DFT results

Crystal; Symmetry; Case; Theory; Remark; Heat of formation [eV per atom]
Ba2SrBi2; P-3m1; -; PBEsol; -; -0.92
ordered Hf₀.₅Zr₀.₅NiAuSi₂; P4̄m2, #115; (2,2) superlattice; PBEsol; -; -0.56
Ba4ZnCd; P4/mmm; 1 + 1 superlattice; PBEsol+D3(BJ); doubtful: it includes the strain energy of another functional's geometry; -0.10
AgAuAl₂; P1̄, #2; (2,2) superlattice; r²SCAN-L; doubtful: it includes the strain energy of another functional's geometry; -0.16
ordered Na₀.₅Li₀.₅ScS₂; P3m1, #156; (1,1) superlattice; vdW-DF2; -; -1.97
TaNi; Pmma; -; AM05; -; -0.18
Al₃BiTe₂; I4/mmm, #139; -; BLYP; doubtful: it includes the strain energy of another functional's geometry; -0.12
ordered Cs₀.₅Rb₀.₅MgSb; P4mm, #99; -; HSE06; -; -0.68